Simulation summary

compound & symmetry & method & formation energy [eV atom⁻¹] \\
\hline
SeTe$_3$Zn$_4$ & No. 31 & r²SCAN & -0.62 \\
O$_2$Zr$_3$ & No. 178 & r²SCAN & -2.31 \\
YScTiO5 & Pbam & r²SCAN & -3.67 \\
Si$_2$VW & No. 31 & PBEsol & -0.45 \\